DFT results

At the r2SCAN meta-GGA level, BaAlF5 in Pnma shows a density of 4.17 g cm⁻³, a ΔE vs. competing phases of 16 meV atom⁻¹ and a cohesive energy E_c of 5.48 eV atom⁻¹. Experimentally, BaAlF5 (α, orthorhombic, P212121) has a density of 4.53 g/cm³ (powder). According to r2SCAN meta-GGA, Sc2Co2Pb in P4/mbm has a density of 7.72 g cm⁻³, a ΔE vs. competing phases of 121 meV atom⁻¹, a cohesive energy E_c of 4.33 eV atom⁻¹ and a total DOS at the Fermi energy of 0.46 per eV per atom. At the r²SCAN+rVV10 level, NiHf2Te4 in Pm shows a density of 7.86 g cm⁻³, a cohesive energy E_c of 4.90 eV atom⁻¹ and a total DOS at the Fermi energy of 0.065 per eV per atom. At the r²SCAN+rVV10 level, TlTiTe2 in R3m shows a density of 7.47 g cm⁻³, a cohesive energy E_c of 3.70 eV atom⁻¹ and a total DOS at the Fermi energy of 0.167 per eV per atom. According to r2SCAN meta-GGA, K2NiH4 in I4/mmm has a density of 1.94 g cm⁻³, a ΔE vs. competing phases of 6 meV atom⁻¹ and a cohesive energy E_c of 2.50 eV atom⁻¹. According to r²SCAN+U+rVV10, Mn2WBr7 in C2/m has a density of 4.95 g cm⁻³ and a ΔE vs. competing phases of 54 meV atom⁻¹. At the r²SCAN+U level, LuBi2InO6 in R3 shows a density of 8.98 g cm⁻³ and a ΔE vs. competing phases of 39 meV atom⁻¹. At the DFT (PBE) level, Ge3Te2Se in P3m1 shows a density of 5.74 g cm⁻³, a ΔE vs. competing phases of 7 meV atom⁻¹ and a cohesive energy E_c of 3.24 eV atom⁻¹. According to r²SCAN+rVV10, RbGd3O4F2 in P-3m1 has a density of 7.11 g cm⁻³, a ΔE vs. competing phases of 141 meV atom⁻¹ and a cohesive energy E_c of 6.26 eV atom⁻¹. At the DFT (PBE) level, NbVO2 in R-3m shows a density of 6.43 g cm⁻³, a ΔE vs. competing phases of 23 meV atom⁻¹, a cohesive energy E_c of 6.63 eV atom⁻¹ and a total DOS at the Fermi energy of 0.58 per eV per atom. At the r2SCAN meta-GGA level, Li2HfN2 in P42/nnm shows a density of 6.66 g cm⁻³ and a cohesive energy E_c of 4.82 eV atom⁻¹. According to r²SCAN+rVV10, Cs2GeCl6 in Fm-3m has a density of 3.50 g cm⁻³, a ΔE vs. competing phases of -62 meV atom⁻¹ and a cohesive energy E_c of 3.24 eV atom⁻¹. Experimentally, it has a density of 3.45 g/cm³ ((NH4)2PtCl6 type, single crystal).